First-principles data

r²SCAN predicts that NaAg2AcF8 (I422) has a mean electron mass of 48.00 m_e.
r²SCAN predicts that ZnNpF6 (Fm-3m) has a mean electron mass of 31.00 m_e.
r2SCAN+rVV10 predicts that ordered PbI0.75Br1.25 (P3m1) has a mean electron mass of 0.56 m_e.
r2SCAN+rVV10 gives C14H12AgN3O5 (P-1) a mean electron mass of 12.00 m_e.